First-principles data

| Compound | Symmetry | Case | Theory | Remark | Engineering tensile strain at peak stress [%] |
|---|---|---|---|---|---|
| tetragonal BaTiO3 | P4mm | tetragonal perovskite structure, in tension along [101], other stresses relaxed | DFT-r2SCAN | not checked against measurements; in r2SCAN the structure is unstable, or nearly so, even before it's strained; the functionals may not fail in the same way; earlier instabilities weren't tested; the crystal gives way abruptly | 12.5 |
| hexagonal ZrB2 | P6/mmm | AlB2-type structure, in tension along [2-1-10], other stresses relaxed | DFT-r2SCAN | not checked against measurements; in r2SCAN an instability sets in before the peak | 25 |
| AlP | F-43m | in tension along [111], other stresses relaxed | DFT-r2SCAN | not checked against measurements | 17.5 |
| hexagonal Ge3N4 | P63/m | β-Si3N4-type structure, in tension along [10-10], other stresses relaxed | RPBE | not checked against measurements | 21.2 |
| tetragonal IrO2 | P42/mnm | rutile-type structure, in tension along [001], other stresses relaxed | RPBE | not checked against measurements; in r2SCAN an instability sets in before the peak | 15 |
| hexagonal InP | P63mc | wurtzite structure, in tension along [0001], other stresses relaxed | DFT-PBEsol | not checked against measurements | 16.7 |
| cubic V | Im-3m | in tension along [100], other stresses relaxed | RPBE | not checked against measurements; in r2SCAN an instability sets in before the peak | 17.5 |